DFT results

- MgAg4Au2 [P1]: r2SCAN meta-GGA energy of formation -0.17 eV per atom
- Na2NpSnS4 (sodium neptunium tin sulfide) [P2/m]: HSE06 hybrid DFT computed band gap 1.15 eV
- FrRb2H3 (francium rubidium hydride) [P-3m1]: r²SCAN+rVV10 mean Bader charge (Fr) 0.75 e, mean Bader charge (Rb) 0.78 e, mean Bader charge (H) -0.77 e
- Y3RhB7 (yttrium rhodium boride) [Cmcm]: r2SCAN meta-GGA bulk modulus 171 GPa
- K2Cu3As4O12 [C2/m]: r²SCAN+U energy of formation -1.44 eV per atom
- intermetallic NiRh3Ga [Cmcm]: r2SCAN meta-GGA electrons per atom (filled shells, Ni 3d) 8.7, band centre from the Fermi level (filled shells, Ni 3d) -2.10 eV, electrons per atom (filled shells, Rh 4d) 8.3, band centre from the Fermi level (filled shells, Rh 4d) -2.73 eV, electrons per atom (filled shells, Ga 4s) 1.2, band centre from the Fermi level (filled shells, Ga 4s) -7.43 eV
- C11H18O3 [P2_1]: r²SCAN+rVV10 volume 8.1 Å³ per atom
- Fe5Zn3 [Cmmm]: r2SCAN meta-GGA log moment slope with log volume 0.70, hydrostatic bulk modulus 137 GPa